Computed values

HSE06-D3(BJ)//r²SCAN+rVV10 predicts that the reaction Zr(C2H5)* + 3 F* → Zr vacancy + ZrF3(C2H5)(g) at a top Zr atom (originally bonded to already come out onto the surface, 6.4 Å from its site, and has 6 F) on fluorinated (-111)-oriented slab of monoclinic ZrO2 with 18.0 × 10¹⁴ fluorine atoms per cm² (rebuilt surface geometry, in-plane cell area 1.33 nm²) (remark: not checked against measurements; includes a rearrangement of the surface; the surface has many rebuilt forms, and lower ones may exist; the surface is metastable, as it has a lower form) has an etch product desorption energy of 2.36 eV.
rev-vdW-DF2//r²SCAN+rVV10 predicts that the reaction Co(CH3CN)2* + 2 Cl* → Co vacancy + CoCl2(CH3CN)2(g) at a top Co atom (originally bonded to 5 Cl) on CoCl2(10-14) surface (1.49 nm² slab cell) (remark: not checked against measurements) has an etch product desorption energy of 1.66 eV.
r²SCAN+rVV10 gives the reaction Ga(Me2amd)2* + F* → Ga vacancy + GaF(Me2amd)2(g) (Me2amd = N,N'-dimethylacetamidinate) at a top Ga atom (originally bonded to 5 F) on GaF3(01-12) surface at its five-coordinated site (2.01 nm² slab cell) (remark: not checked against measurements; a state may be metastable) an etch product desorption energy of 5.05 eV.
ωB97M-V//r²SCAN+rVV10 gives the reaction Hf(C2H5)2* + 2 F* → Hf vacancy + HfF2(C2H5)2(g) at a top Hf atom (originally bonded to already come out onto the surface, 6.3 Å from its site, and has 6 F) on fluorinated (-111)-oriented slab of monoclinic HfO2 with 18.3 × 10¹⁴ fluorine atoms per cm² (rebuilt surface geometry, in-plane cell area 1.31 nm²) (remark: not checked against measurements; the surface has many rebuilt forms, and lower ones may exist; the surface is metastable, as it has a lower form) an etch product desorption energy of 2.96 eV.
RPBE//r²SCAN+rVV10 predicts that the reaction Zn(CH3)2* → Zn vacancy + Zn(CH3)2(g) at a top Zn atom (originally bonded to 5 F) on ZnF2(110) (1.65 nm² cell) (remark: not checked against measurements; a state may be metastable) has an etch product desorption energy of -0.48 eV.
ωB97M-V//r²SCAN+rVV10 predicts that the reaction Al(CH3COO)* + 2 F* → Al vacancy + AlF2(CH3COO)(g) at a top Al atom (originally bonded to 3 O and 3 F) on fluorinated α-Al2O3(0001), with 15.3 F per nm² (1.37 nm² cell) (remark: not checked against measurements) has an etch product desorption energy of 3.61 eV.
ωB97M-V//r²SCAN+rVV10 gives the reaction Hf(NMe3)* + 4 Cl* → Hf vacancy + HfCl4(NMe3)(g) at a top Hf atom (originally bonded to 4 O and 3 Cl) on chlorinated monoclinic HfO2(-111), with 9.2 Cl per nm² (1.31 nm² cell) (remark: not checked against measurements; includes the strain of a crowded layer; may include a rearrangement of the surface) an etch product desorption energy of 1.97 eV.
RPBE//r²SCAN+rVV10 predicts that the reaction Zn(CH3COO)* + F* → Zn vacancy + ZnF(CH3COO)(g) at a top Zn atom (originally bonded to 4 F and 1 O) on fluorinated ZnO(10-10) in the wurtzite structure, 11.9×10¹⁴ F/cm² (1.34 nm² slab cell) (remark: not checked against measurements; the surface is metastable, as it has a lower form) has an etch product desorption energy of 0.94 eV.